DFT results

crystal; case; method; remark; energy of substitutional Ge relative to the lowest-energy Ge configuration there [eV]; energy of the Ge–vacancy complex on Cu sites above the most stable Ge configuration there [eV]
Ge diffusion along the Cu(111)/Si-terminated 3C-SiC(111) coincidence interface; 13:9 coincidence cell, rotation angle 13.9°, SiC strained by -1.4% and -1.4%; RPBE; "the same calculation in r2SCAN missed its lab check; an idealized interface"; 0.00; 0.83